First-principles data

crystal; symmetry; theory; bulk elastic modulus [GPa]
Cu2HgGeTe3Se; #8; PET-MAD-S 1.6 (machine-learned potential); 52
Sr2AgGa; Fm-3m; PBEsol; 34
Mg6In2N; #225; PBEsol; 53
ordered CoGa0.5Al0.5; #225; PET-OMAD-S (machine-learned potential); 182
ordered Sr0.5Ca0.5ScPO; #6; SG4; 53
Al6Sn5; #167; PBEsol; 55
RbLiZnF6; P312; PBEsol; 27
Mg4Zn4S5Se3; P3m1; PBEsol; 61
BaSrAg2S2Se; #8; PET-OMat-S (machine-learned potential); 40
Ba2Sr2AsBiO; #44; PBEsol; 39
Hf4C2SbP; #187; PET-OMat-S (machine-learned potential); 160
CdGa4Sb4Te; #160; PBEsol; 49